First-principles data

With PBEsol+D3, we obtain for a phosphorus-for-sulfur substitution (P_{S}) (site 4 of 5) in Ga₈Te₃S₅ (space group P1) (sublattice concentration 1/10) (remark: doubtful) a total magnetization of the cell of 0.264 μB and a maximum local spin moment of 0.024 μB.